Calculated properties

[transition-state theory on r²SCAN+rVV10] one O atom on freestanding graphene with an SW defect (remark: not checked against measurements; bonds of the sheet break open; only between two bound sites, not for getting free; rough, by a factor of ten or more; no tunnelling): log₁₀ of the rate in s⁻¹ of crossing the membrane's permeation barrier from the landing site (T = 25 °C) = -25.3, log10 of the attempt frequency in s⁻¹ for penetrating the sheet from the landing site, 25 °C = 12.7, log₁₀ of the rate in s⁻¹ of crossing the membrane's permeation barrier from the landing site (T = 400 °C) = -4.0, log10 of the attempt frequency in s⁻¹ for penetrating the sheet from the landing site, 400 °C = 12.9
[transition-state theory on r²SCAN+rVV10] one S atom on free-standing monolayer h-BN with a four-atom hole (one B and its three neighbours) (remark: not checked against measurements; bonds of the sheet break open; only between two bound sites, not for getting free; leaving the opening costs more; rough, by a factor of ten or more; no tunnelling): log₁₀ of the rate in s⁻¹ of crossing the membrane's permeation barrier from the landing site (T = 25 °C) = 4.8, log10 of the attempt frequency in s⁻¹ for penetrating the sheet from the landing site, 25 °C = 12.5, log₁₀ of the rate in s⁻¹ of crossing the membrane's permeation barrier from the landing site (T = 400 °C) = 9.1, log10 of the attempt frequency in s⁻¹ for penetrating the sheet from the landing site, 400 °C = 12.6
[transition-state theory on HSE06-D3(BJ) on r²SCAN+rVV10 geometries] atomic Se (one atom) on free-standing graphene with a single-ring hexavacancy lined by 6 O atoms in place of its rim carbons (remark: not checked against measurements; the atom probably desorbs more easily than it passes; assumes that the spin changes freely; rough, by a factor of ten or more; no tunnelling): log₁₀ of the rate in s⁻¹ of crossing the membrane's permeation barrier from the landing site (T = 25 °C) = -9.7, log₁₀ of the rate in s⁻¹ of crossing the membrane's permeation barrier from the landing site (T = 400 °C) = 2.9
[transition-state theory on r²SCAN+rVV10] H/1H-MoS₂ (one H atom, free-standing monolayer, one top-side V_S) (remark: not checked against measurements; rough, by a factor of ten or more; no tunnelling): lg k (s⁻¹) for through-sheet crossing from the site reached on landing from above, 25 °C = -22.8, log10 of the prefactor for crossing the barrier through the sheet in s⁻¹ (from where it lands from above, 25 °C) = 12.5, lg k (s⁻¹) for through-sheet crossing from the site reached on landing from above, 400 °C = -2.9, log10 of the prefactor for crossing the barrier through the sheet in s⁻¹ (from where it lands from above, 400 °C) = 12.8
[transition-state theory on HSE06-D3(BJ) on r²SCAN+rVV10 geometries] one H2O molecule on free-standing graphene with a four-atom hole (one C and its three neighbours) (remark: not checked against measurements; assumes that the spin changes freely; rough, by a factor of ten or more; no tunnelling): per-pore rate of crossing the membrane barrier as log₁₀(r/s⁻¹), from the free gas at 25 °C and 1 bar = -45.8, per-pore rate of crossing the membrane barrier as log₁₀(r/s⁻¹), from the free gas at 400 °C and 1 bar = -17.6
[transition-state theory on HSE06-D3(BJ) on r²SCAN+rVV10 geometries] lone NO molecule on free-standing monolayer h-BN with a 10-atom double-hexagon pore, one H bonded to each of its 8 edge atoms, relaxed defect not equivalent on both faces, the upper face chosen by convention (remark: not checked against measurements; rough, by a factor of ten or more; no tunnelling): per-pore rate of crossing the membrane barrier as log₁₀(r/s⁻¹), from the free gas at 25 °C and 1 bar = 2.0, per-pore rate of crossing the membrane barrier as log₁₀(r/s⁻¹), from the free gas at 400 °C and 1 bar = 4.4
[transition-state theory on rev-vdW-DF2 on r²SCAN+rVV10 geometries] one HF molecule on pristine freestanding 1L InSe (remark: not checked against measurements; bonds of the sheet break open; the molecule splits and forms again on the way; rough, by a factor of ten or more; no tunnelling): per-pore rate of crossing the membrane barrier as log₁₀(r/s⁻¹), from the free gas at 25 °C and 1 bar = -18.5, per-pore rate of crossing the membrane barrier as log₁₀(r/s⁻¹), from the free gas at 400 °C and 1 bar = -5.4
[transition-state theory on RPBE-D3(0) on r²SCAN+rVV10 geometries] one H atom on free-standing graphene with a 21.8° tilt boundary of pentagons and heptagons (remark: not checked against measurements; bonds of the sheet break open; the atom probably desorbs more easily than it passes; rough, by a factor of ten or more; no tunnelling): log₁₀ of the rate in s⁻¹ of crossing the membrane's permeation barrier from the landing site (T = 25 °C) = -34.9, log₁₀ of the rate in s⁻¹ of crossing the membrane's permeation barrier from the landing site (T = 400 °C) = -8.0